First-principles data

With ωB97M-V//r2SCAN+rVV10, we obtain for the etch step (*Si)2(*SiH)SiH + HF(g) → (*Si)2SiHF + *SiH2 (HF breaking the Si-Si dimer bond) on (2×1)-reconstructed Si(100) carrying one H on every dimer atom (1.18 nm² slab cell) (remark: not checked against measurements) an adsorption energy before reaction (negative if bound) of -0.21 eV and a reaction energy (from the separated reactants to the product) of -1.29 eV.